Computed values

BLYP gives W substituting for Mo in A15 Mo3Pt (Pm-3n) (1 in 24) a density of states within about 0.4 eV of the Fermi level of 1.016 states/eV per atom. DFT-r2SCAN predicts that RuPd7 (Fm-3m) has a density of states within about 0.4 eV of the Fermi level of 1.565 states/eV per atom. HISS predicts that Y_Sc (next to 4 As and 2 Se) in Sc5As2Se2 (Cmce) (1 of 20 replaced) has a density of states within about 0.4 eV of the Fermi level of 0.553 states/eV per atom. mBEEF predicts that S_Te in V2Te (P4/nmm) (1 of 8 replaced) has a density of states within about 0.4 eV of the Fermi level of 0.799 states/eV per atom. DFT-PBEsol gives Au_Ru in hcp ruthenium (1 of 36 replaced) a density of states within about 0.4 eV of the Fermi level of 0.782 states/eV per atom. DFT-PBEsol gives neutral V_Si (site 1 of 3) in PtNi2Si3 (R3m) (24-atom simulation cell) a density of states within about 0.4 eV of the Fermi level of 0.414 states/eV per atom. HSE03 predicts that Sn_Si (9-fold site) in ScRuSi (P-62m) (1 of 9 replaced) has a density of states within about 0.4 eV of the Fermi level of 0.177 states/eV per atom. DFT-r2SCAN gives neutral Cr_V (8-fold site) in V4W3Cr (P4/mmm) (32-atom simulation cell) a density of states within about 0.4 eV of the Fermi level of 0.860 states/eV per atom. HSE12 gives Pd_Sn in Ti2Sn (P6_3/mmc) (doped with 25% palladium) a density of states within about 0.4 eV of the Fermi level of 0.698 states/eV per atom. r2SCAN+rVV10 gives O_N (site 2 of 3) in Ti4V2C3N3 (P3m1) (doped with 11.1% oxygen) a density of states within about 0.4 eV of the Fermi level of 0.405 states/eV per atom. DFT-r2SCAN gives Sb_Se in BeCu2GeSe4 (I-42m) (1 of 16 replaced) a density of states within about 0.4 eV of the Fermi level of 0.189 states/eV per atom. DFT-r2SCAN gives Pt5Ag7 (Pm) a density of states within about 0.4 eV of the Fermi level of 0.438 states/eV per atom. DFT-r2SCAN gives a neutral Ta vacancy in HfTaV2Ge2 (P4mm) (24-atom cell) a density of states within about 0.4 eV of the Fermi level of 0.511 states/eV per atom. MN15-L predicts that PdCd (P4/mmm) has a density of states within about 0.4 eV of the Fermi level of 0.278 states/eV per atom. DFT-r2SCAN gives neutral Sn_Ag (site 1 of 7) in AuAg12Sn3 (Amm2) (32-atom simulation cell) a density of states within about 0.4 eV of the Fermi level of 0.263 states/eV per atom. HSE12s predicts that Ru_Ge in dinickel germanide (P6_3/mmc) (1 of 12 replaced) has a density of states within about 0.4 eV of the Fermi level of 0.257 states/eV per atom, a spin polarisation near the Fermi level of -6.48 %, a net spin moment of the cell of 12.82 μB and a largest spin moment on one atom of 2.438 μB. DFT-PBEsol predicts that Ti6PdIn (Pm-3) has a density of states within about 0.4 eV of the Fermi level of 1.273 states/eV per atom. OFR2 predicts that Au_Ru (site 2 of 3) in La2Ru5Si4 (Fmmm) (doped with 5% gold) has a density of states within about 0.4 eV of the Fermi level of 0.378 states/eV per atom. r2SCAN+rVV10 predicts that a neutral Fe vacancy in Fe3As (Pm-3n) (32-atom cell) has a density of states within about 0.4 eV of the Fermi level of 0.566 states/eV per atom, a spin polarisation near the Fermi level of -37.19 %, a net spin moment of the cell of 60.65 μB and a largest spin moment on one atom of 2.843 μB. DFT-r2SCAN predicts that neutral V_F in Hg2NbF6 (P-31m) (27-atom simulation cell) has a density of states within about 0.4 eV of the Fermi level of 0.037 states/eV per atom. TM gives Mo3VSe7Te (P3m1) a density of states within about 0.4 eV of the Fermi level of 0.193 states/eV per atom, a spin polarisation near the Fermi level of -21.92 % and a largest spin moment on one atom of 0.915 μB. DFT-HSE06 predicts that Ge_Si in Sc2Fe3Si (P6_3/mmc) (1 of 6 replaced) has a density of states within about 0.4 eV of the Fermi level of 0.383 states/eV per atom, a spin polarisation near the Fermi level of -34.96 %, a net spin moment of the cell of 38.39 μB and a largest spin moment on one atom of 3.024 μB. TM predicts that Ti6CuAl5 (Cmmm) has a density of states within about 0.4 eV of the Fermi level of 0.911 states/eV per atom. BEEF-vdW gives Si substituting for As (next to 3 Mo and 1 Nb) in MoNbAs3 (C2/m) (1 in 18) a density of states within about 0.4 eV of the Fermi level of 0.494 states/eV per atom. HISS gives neutral Ga_i in Sr2IrCu3Ga4 (P-4m2) (30-atom simulation cell) a density of states within about 0.4 eV of the Fermi level of 0.319 states/eV per atom. DFT-r2SCAN gives neutral V_Ca in BaCaCuBiO5 (P4mm) (36-atom simulation cell) a density of states within about 0.4 eV of the Fermi level of 0.165 states/eV per atom. AM05 gives Sc2NbB6 (P6/mmm) a density of states within about 0.4 eV of the Fermi level of 0.176 states/eV per atom. DFT-PBEsol predicts that Pb_Al in Heusler MnFe2Al (1 of 8 replaced) (remark: not the ground state) has a density of states within about 0.4 eV of the Fermi level of 0.878 states/eV per atom, a spin polarisation near the Fermi level of 72.20 %, a net spin moment of the cell of 17.08 μB and a largest spin moment on one atom of 2.331 μB. r2SCAN+rVV10 gives WPd4Au (Pmmm) a density of states within about 0.4 eV of the Fermi level of 0.541 states/eV per atom. DFT-HSE06 predicts that Sn_Mg in MgIn8 (I4/mmm) (1 of 4 replaced) has a density of states within about 0.4 eV of the Fermi level of 0.412 states/eV per atom. r2SCAN+rVV10 gives a vanadium-on-Cr substitution (next to 5 Cr and 7 Ga) in Cr3Ga4 (C2/m) (1 of 18 replaced) a density of states within about 0.4 eV of the Fermi level of 0.635 states/eV per atom. DFT-PBEsol predicts that Mn_Ge in niobium digermanide (P3_212) (1 of 18 replaced) has a density of states within about 0.4 eV of the Fermi level of 0.383 states/eV per atom, a spin polarisation near the Fermi level of -0.90 %, a net spin moment of the cell of 3.567 μB and a largest spin moment on one atom of 3.248 μB.